{"formula": "monoclinic NaAlS2", "sg": "No. 15", "xc": "v2-sregTM", "conduction-band effective mass [m₀]": 0.30}
{"formula": "tetragonal AgCuIn2Te4", "sg": "No. 121", "xc": "HSE06", "conduction-band effective mass [m₀]": 0.07}
{"formula": "monoclinic Sr3Ca3Ga4As8", "sg": "No. 5", "xc": "PBEsol", "conduction-band effective mass [m₀]": 0.32}
{"formula": "monoclinic KRbCaZn2Se4", "sg": "No. 8", "xc": "r²SCAN", "conduction-band effective mass [m₀]": 0.25}